DFT results

| crystal | symmetry | theory | ⟨d⟩ from the Cd site to its 6 NNs [angstrom] |
|---|---|---|---|
| Cd6SSe5 | C2/m, no. 12 | DFT (PBE) | 2.855 |
| Cd2Sn2S3Se | Pm, no. 6 | DFT (PBEsol) | 2.752 |